Simulation summary

formula; symmetry; functional; result
Au2Zn; I4/mmm; r²SCAN; "share of sunlight that a flat surface absorbs 19 %; plasmonic quality −ε1/ε2 at 633 nm 3.02; reflectance at 633 nm 87 %; transmittance of daylight through a film 10 nm thick 43 %"
RbAu5; P6/mmm; r²SCAN; "share of sunlight that a flat surface absorbs 42 %; plasmonic quality −ε1/ε2 at 555 nm 0.00; reflectance at 555 nm 47 %; transmittance of daylight through a film 10 nm thick 36 %; contrast of the reflectance between polarisations at 555 nm 46 points"
LuPd2Sn; Fm-3m; r²SCAN; "share of sunlight that a flat surface absorbs 43 %; plasmonic quality −ε1/ε2 at 633 nm 0.46; reflectance at 633 nm 62 %; transmittance of daylight through a film 10 nm thick 34 %"
YSn2; Cmcm; r²SCAN; "share of sunlight that a flat surface absorbs 38 %; plasmonic quality −ε1/ε2 at 250 nm 0.67; reflectance at 250 nm 57 %; transmittance of daylight through a film 10 nm thick 26 %"
CaNiZnSi; Cmcm; r²SCAN; "share of sunlight that a flat surface absorbs 32 %; plasmonic quality −ε1/ε2 at 633 nm 0.82; reflectance at 633 nm 65 %; transmittance of daylight through a film 10 nm thick 42 %; contrast of the reflectance between polarisations at 633 nm 26 points; mean ε2 of the transitions between bands from 800 to 2500 nm 29.2"
BaBi2; Fd-3m; r²SCAN; "share of sunlight that a flat surface absorbs 33 %; plasmonic quality −ε1/ε2 at 250 nm 0.44; reflectance at 250 nm 47 %; transmittance of daylight through a film 10 nm thick 34 %; contrast of the reflectance between polarisations at 250 nm 0 points"
LuGa3; Pm-3m; r²SCAN; "share of sunlight that a flat surface absorbs 27 %; plasmonic quality −ε1/ε2 at 633 nm 0.39; reflectance at 633 nm 69 %"
CaIr2In7; I4/mmm; r²SCAN; "share of sunlight that a flat surface absorbs 34 %; plasmonic quality −ε1/ε2 at 633 nm 0.45; reflectance at 633 nm 64 %; transmittance of daylight through a film 10 nm thick 26 %; contrast of the reflectance between polarisations at 633 nm 1 points; mean ε2 of the transitions between bands from 800 to 2500 nm 34.8"
NaSr3Bi4I2; I4/mmm; r²SCAN; "share of sunlight that a flat surface absorbs 38 %; plasmonic quality −ε1/ε2 at 633 nm 0.84; reflectance at 633 nm 67 %; transmittance of daylight through a film 10 nm thick 78 %"
SrMg3Hg; P4/nmm; r²SCAN; "share of sunlight that a flat surface absorbs 25 %; plasmonic quality −ε1/ε2 at 300 nm 2.29; reflectance at 300 nm 72 %; transmittance of daylight through a film 10 nm thick 24 %"
pyrite-type gold diantimonide; -; r²SCAN; "share of sunlight that a flat surface absorbs 36 %; plasmonic quality −ε1/ε2 at 633 nm 0.11; reflectance at 633 nm 63 %; transmittance of daylight through a film 10 nm thick 14 %; contrast of the reflectance between polarisations at 633 nm 0 points; mean ε2 of the transitions between bands from 800 to 2500 nm 34.9"
LiSn; Pm-3m; r2SCAN+rVV10; "share of sunlight that a flat surface absorbs 9 %; plasmonic quality −ε1/ε2 at 532 nm 5.51; reflectance at 532 nm 92 %; transmittance of daylight through a film 10 nm thick 34 %; contrast of the reflectance between polarisations at 532 nm 0 points; ratio of the second-greatest to the greatest of the three principal plasma energies 1"